First-principles data

EuTaO4 (P2/c), at 300 K by DFT (r2SCAN) -> median mean free path of heat carriers 35 nm, thermal-conductivity-weighted median phonon group velocity 2.7 km/s, τ_median of heat-conducting phonons 12 ps
C2H8ONI (P-1) by r2SCAN+rVV10 (remark: without LO-TO splitting) -> top zone-centre optical mode 3482 cm^-1